Task: estimate the PBE result for SrCoPt3As6 (space group C2/c).
Answer: net magnetic moment 0.00 μB per atom